ScTeI (space group F-43m) by r2SCAN+D4 -> volume 34.0 Å^3/atom